Task: estimate the TASK result for an In vacancy near the HfO₂/InAs(001) interface with In termination (3.5 Å into the InAs from interface 2, the lower cation-terminated (001) face of InAs against HfO2, at a site bonded to 4 As) (remark: one site in one model; the defect moves or rebonds away from this site; not converged with the cell's size; the same calculation in HSE06 missed its lab check).
Answer: ε(+1/-1) − E_VBM, InAs 0.49 eV